According to SevenNet-0 (machine-learned potential), Sr2UCu2S5 (C2/m) (+3% shear strain between [001] and [010]) has an energy difference ΔE with respect to the unstrained lattice of 1.036 meV per atom and a shear stress component of 0.510 GPa.